DFT results

| Crystal | Symmetry | Case | Method | Remark | Result |
|---|---|---|---|---|---|
| cubic BaMoO3 | - | - | MS0 | - | density of states within about 0.4 eV of the Fermi energy 0.400 states/eV per atom |
| orthorhombic TiPtNiZn | F222 | - | r2SCAN | doubtful: the average over energy may be far from the value at the Fermi level itself, and can even change the other way | density of states within about 0.4 eV of the Fermi energy 0.591 states/eV per atom |
| Hf2TaNb3N6 | R32 | - | r2SCAN | - | density of states within about 0.4 eV of the Fermi energy 0.310 states/eV per atom |
| Co2InGe2 | C2/m | - | PBEsol | - | density of states within about 0.4 eV of the Fermi energy 0.461 states/eV per atom; highest Γ-point phonon frequency of the simulation cell 322.5 cm⁻¹ |
| monoclinic NiPtAu2 | P2/m | - | LDA | - | density of states within about 0.4 eV of the Fermi energy 1.220 states/eV per atom; spin polarization around the Fermi energy -27.36 %; largest atomic spin magnetic moment 0.367 Bohr magnetons |
| trigonal Hf2Ti4CN5 | P3m1 | - | HISS+SOC | - | density of states within about 0.4 eV of the Fermi energy 0.281 states/eV per atom |
| triclinic TiAl3 | P-1 | - | optB86b-vdW | - | density of states within about 0.4 eV of the Fermi energy 0.466 states/eV per atom |
| tetragonal Mg3Cd3Zn4Sn2 | I4/mmm | - | r²SCAN+rVV10 | - | density of states within about 0.4 eV of the Fermi energy 0.315 states/eV per atom |
| orthorhombic AlRhPdZn | Imm2 | - | HISS | - | density of states within about 0.4 eV of the Fermi energy 0.281 states/eV per atom |
| rhombohedral Ta2NbV3 | R-3m | - | TPSS | - | density of states within about 0.4 eV of the Fermi energy 1.135 states/eV per atom |
| CaAuZn2Sn | Fmm2 | - | N12 | - | density of states within about 0.4 eV of the Fermi energy 0.417 states/eV per atom |
| orthorhombic Co2SnPb3 | Fmm2 | - | PBEsol | - | density of states within about 0.4 eV of the Fermi energy 0.810 states/eV per atom; Hill-averaged shear modulus G_H 41.33 GPa; Young's modulus E in the Hill approximation 108.2 GPa; highest Γ-point phonon frequency of the simulation cell 177.5 cm⁻¹; Poisson's ratio (Hill) 0.310; longitudinal wave velocity of the polycrystalline aggregate 3.513 km/s |
| tetragonal Ti6CoCuRh4 | I4/mmm | - | HISS | - | density of states within about 0.4 eV of the Fermi energy 0.329 states/eV per atom; spin polarization around the Fermi energy 40.50 %; largest atomic spin magnetic moment 1.899 Bohr magnetons |
| orthorhombic BaMnNiSb2 | F222 | - | PBEsol | - | density of states within about 0.4 eV of the Fermi energy 0.656 states/eV per atom; spin polarization around the Fermi energy -5.31 %; highest Γ-point phonon frequency of the simulation cell 238.4 cm⁻¹; largest atomic spin magnetic moment 3.297 Bohr magnetons |
| orthorhombic ordered NbMo0.5W0.5 | Imm2 | - | optB88-vdW | - | density of states within about 0.4 eV of the Fermi energy 0.695 states/eV per atom |
| TaWMo2S8 | P3m1 | +1% biaxial strain in the (0001) plane | MVS | - | density of states within about 0.4 eV of the Fermi energy 0.173 states/eV per atom |
| Pd7PtIn4 | P-1 | - | HSE06 | - | density of states within about 0.4 eV of the Fermi energy 0.256 states/eV per atom; ΔE_mix vs. C2/m Pd2In and C2/m Pt2In 2.226 meV/atom |
| cubic PtCd2 | Fm-3m | - | HSE06 | doubtful | density of states within about 0.4 eV of the Fermi energy 0.304 states/eV per atom |
| TiNbWAl | I-4m2 | - | mBEEF | - | density of states within about 0.4 eV of the Fermi energy 0.581 states/eV per atom |
| LuScTi4Co6 | I4/mmm | at 7.5 GPa | rVV10 | - | density of states within about 0.4 eV of the Fermi energy 0.884 states/eV per atom; spin polarization around the Fermi energy 12.85 %; largest atomic spin magnetic moment 0.772 Bohr magnetons |
| CsCl-type LaTl | Pm-3m | - | r2SCAN | - | density of states within about 0.4 eV of the Fermi energy 0.767 states/eV per atom |
| Sn2Si2Ge3C | Cmm2 | - | LDA | - | density of states within about 0.4 eV of the Fermi energy 0.146 states/eV per atom; highest Γ-point phonon frequency of the simulation cell 567.6 cm⁻¹ |
| hexagonal In2Sb | P63/mmc | - | WC | - | density of states within about 0.4 eV of the Fermi energy 0.400 states/eV per atom |
| tetragonal BaSr3Ni4Si4 | I4mm | under 3 GPa pressure | N12 | - | density of states within about 0.4 eV of the Fermi energy 0.684 states/eV per atom |